First-principles data

When AgTaCl6 [R-3] (-0.75% biaxial strain in the (0001) plane) is calculated with HSE06, the lowest optical phonon at the zone centre (negative if imaginary) is 33.15 cm⁻¹.
When Rb2TiCl4Br2 [I4/mmm] is calculated with LDA, the lowest optical phonon at the zone centre (negative if imaginary) is 33.20 cm⁻¹.
We ran PBEsol on Zr2Nb2VN5 [P3m1] and found that its lowest optical phonon at the zone centre (negative if imaginary) is 96.89 cm⁻¹, its resistivity from phonons at 300 K (in the basal plane) is 21.55 μΩ cm, its resistivity from phonons at 300 K (along c) is 162.0 μΩ cm, its electron-phonon coupling constant λ is 0.297 and its electrons' mean free path at 300 K is 7.524 nm.
We ran SevenNet-0 (machine-learned potential) on Li2Al [Cmcm] and found that its lowest optical phonon at the zone centre (negative if imaginary) is 85.43 cm⁻¹.
When BaLaFeO4 [I4mm] is calculated with MACE-MPA-0 (machine-learned potential), the lowest optical phonon at the zone centre (negative if imaginary) is 64.09 cm⁻¹.
When Pd5Sn7 [I4mm] (-4.5% uniaxial strain along [100]) is calculated with r2SCAN, the lowest optical phonon at the zone centre (negative if imaginary) is 53.25 cm⁻¹.
When Cu3Sn [I4/mmm] is calculated with PBEsol, the lowest optical phonon at the zone centre (negative if imaginary) is 104.8 cm⁻¹.
When YAsO2F2 [P-4m2] is calculated with PBEsol, the lowest optical phonon at the zone centre (negative if imaginary) is -271.9 cm⁻¹, the onset of strong absorption (10 per μm) is 2.887 eV, the reflectance at 589 nm is 20.69 %, the refractive index at 589 nm is 2.669, the extinction coefficient at 589 nm is 0.000 and the refractive index at 193 nm is 2.420.
We ran PBEsol on ZrGeSb [P4/nmm] and found that its lowest optical phonon at the zone centre (negative if imaginary) is 100.8 cm⁻¹.
We ran r2SCAN on AlHI [Immm] (on the lattice of InHI) (remark: doubtful: it relaxed to a cell whose proportions differ from the given one's by over 8%) and found that its lowest optical phonon at the zone centre (negative if imaginary) is -32.86 cm⁻¹, its mean electronic relative permittivity is 5.234 and its long-wavelength refractive index (mean over directions) is 2.288.
When Hf2Zr2S3Se5 [P3m1] is calculated with rVV10, the lowest optical phonon at the zone centre (negative if imaginary) is 15.63 cm⁻¹.
When SrPbHgO2ICl [Cm] is calculated with MACE-MPA-0 (machine-learned potential), the lowest optical phonon at the zone centre (negative if imaginary) is 44.53 cm⁻¹.
When PtPdSe4 [P2_1/c] (+1.5% biaxial strain in the (001) plane) is calculated with r2SCAN+rVV10, the lowest optical phonon at the zone centre (negative if imaginary) is 13.00 cm⁻¹.
We ran r2SCAN on NbRhCu4 [F-43m] (at 6 GPa) and found that its lowest optical phonon at the zone centre (negative if imaginary) is 104.2 cm⁻¹.
When AgPbSeI [R3m] is calculated with PET-MAD-S 1.6 (machine-learned potential), the lowest optical phonon at the zone centre (negative if imaginary) is 50.05 cm⁻¹.
We ran PBEsol on InAlWO6 [P-31c] (+2% biaxial strain in the (0001) plane) and found that its lowest optical phonon at the zone centre (negative if imaginary) is 100.1 cm⁻¹, its mean electronic relative permittivity is 5.196, its long-wavelength refractive index (mean over directions) is 2.280 and its birefringence (extraordinary less ordinary index) is -0.146.
When TlCl2Br [Cm] is calculated with r2SCAN+D3(BJ), the lowest optical phonon at the zone centre (negative if imaginary) is 37.06 cm⁻¹.
We ran PET-MAD-S 1.6 (machine-learned potential) on Li2CdCl2Br2 [Cmmm] and found that its lowest optical phonon at the zone centre (negative if imaginary) is 60.42 cm⁻¹.
When C15 NbCo2 [Fd-3m] is calculated with SG4, the lowest optical phonon at the zone centre (negative if imaginary) is -73.49 cm⁻¹.
We ran HSE06 on Ti3Zn [I4/mmm] and found that its lowest optical phonon at the zone centre (negative if imaginary) is 149.8 cm⁻¹.
We ran r2SCAN on MgCdZn2Te4 [P-4m2] and found that its lowest optical phonon at the zone centre (negative if imaginary) is 37.13 cm⁻¹, its mean lattice thermal conductivity at 300 K is 6.565 W/(m K), its lattice thermal conductivity across the c axis at 300 K is 7.330 W/(m K), its lattice thermal conductivity along the c axis at 300 K is 5.037 W/(m K) and its mean lattice thermal conductivity at 300 K with a single isotope of each element is 6.758 W/(m K).
When V3N [P6_322] (on the lattice of Fe3N) is calculated with PBEsol, the lowest optical phonon at the zone centre (negative if imaginary) is -51.41 cm⁻¹.
We ran r2SCAN on Cu2SnSiS4 [I-42m] (on the lattice of Cu2CoSiS4) and found that its lowest optical phonon at the zone centre (negative if imaginary) is -100.1 cm⁻¹.
When SrRhSn [P4/nmm] (+1% uniaxial strain along [110]) is calculated with r2SCAN, the lowest optical phonon at the zone centre (negative if imaginary) is 77.78 cm⁻¹.